* Cu(Me-amd)(g) + NH2(g) → Cu(CH3NC(CH2)NCH3)(g) + NH3(g), Me-amd: N,N'-dimethylacetamidinate: PW6B95-D3(BJ)//ωB97X-D3(BJ) (remark: the same calculation in ωB97M-V missed its lab check on transition metals' reaction enthalpies) reaction enthalpy at 298 K -45.9 kJ/mol
* gas-phase ligand exchange between ScBr3 and SiH(CH3)3 to form ScHBr2 and SiBr(CH3)3: ωB97M-V//ωB97X-D3(BJ) (remark: not checked against measurements) reaction enthalpy at 298 K 102.6 kJ/mol, Gibbs energy of reaction at 100 °C and 1 bar 96.9 kJ/mol, Gibbs energy of reaction at 200 °C and 1 bar 94.5 kJ/mol, Gibbs energy of reaction at 300 °C and 1 bar 92.0 kJ/mol, Gibbs energy of reaction at 400 °C and 1 bar 89.2 kJ/mol